1. gaseous YCl2I, name: dichloroiodoyttrium: ωB97M-V//ωB97X-D3(BJ) proportion of I 5p character in the vertically ionised molecular orbital 91 %, proportion of Y 4d character in the vertically ionised molecular orbital 4 %, hole-orbital RMS radius (vertical ionisation) 1.7 Å